Simulation summary

compound, system, theory, remark, isotropic ¹¹⁵In hyperfine coupling [MHz], principal ¹¹⁵In hyperfine value (smallest in size) [MHz], principal ¹¹⁵In hyperfine value (middle in size) [MHz], principal ¹¹⁵In hyperfine value (largest in size) [MHz]
InGaZnO4 in the amorphous phase, "In atom (neighbours O at 2.08, 2.08, 2.09, 2.12 and 2.28 Å; nearest metal Ga at 3.00 Å; 2.53 Å from the defect) at an O vacancy holding two H (charge +1; as two H on metals; the missing O was bonded to 3 In and 1 Zn; nearest metals Zn at 1.7 Å, In at 2.3 Å, In at 2.3 Å, In at 2.5 Å and Zn at 3.0 Å)", LAK on r2SCAN geometries, a learned potential made the glass; the structure isn't a minimum in HSE06; the isotropic part lacks core polarization; this form is never the stable one in HSE06, -27.7, -24.2, -29.0, -29.8